Calculations on the H-transfer step from adsorbed CH₃CH₂CH₃ to the Ni(111) surface, CH₃CH₂CH₃* → CH₃CH₂CH₂* + H* with harmonic transition-state theory on RPBE//rev-vdW-DF2 yield a log10 of the backward rate constant in site⁻¹ s⁻¹ at 300 °C and unit coverages of 9.7 and a log10 of the reaction probability per incident gas molecule at 300 °C of -13.7.
Calculations on the Cl-transfer step from adsorbed Zn(C₂H₅)Cl to the W(110) surface, Zn(C₂H₅)Cl* → Zn(C₂H₅)* + Cl* with harmonic transition-state theory on r²SCAN+rVV10//rev-vdW-DF2 (remark: the same calculation in rev-vdW-DF2 missed its lab check on barriers; no saddle, as the path falls straight to the products; a reactant or product has no intact minimum) yield a log10 of the backward rate constant in site⁻¹ s⁻¹ at 300 °C and unit coverages of 3.9.
Calculations on the reaction CH3OH* → CH2OH* + H* on Mo/N-terminated β-Mo2N(001) with harmonic transition-state theory on optB88-vdW//rev-vdW-DF2 (remark: the same calculation in rev-vdW-DF2 missed its lab check on barriers; the program warned about an electronic state) yield a log10 of the backward rate constant in site⁻¹ s⁻¹ at 300 °C and unit coverages of 3.7.
With harmonic transition-state theory on optB88-vdW//rev-vdW-DF2, we obtain for NH₃* + O* → NH₂* + OH* on Al-terminated RuAl(100) (remark: the same calculation in rev-vdW-DF2 missed its lab check on barriers) a log10 of the backward rate constant in site⁻¹ s⁻¹ at 300 °C and unit coverages of 10.2.